r2SCAN meta-GGA predicts that Hf2ZrPt3Ni3Zn3 in Imm2 has an avg. distance from Zr to its 8 NNs of 2.717 angstrom.
r2SCAN meta-GGA gives Co6Ti2ZrSc3 in Cmmm (remark: doubtful) an avg. distance from Zr to its 8 NNs of 2.654 angstrom.
HSE06+D3 predicts that ZrS2Br2 in C2/m has an avg. distance from Zr to its 8 NNs of 2.674 angstrom.
r²SCAN+D3(BJ) gives HfZrBr5Cl in Cm an avg. distance from Zr to its 8 NNs of 2.781 angstrom and an avg. distance from Hf to its 8 NNs of 2.755 angstrom.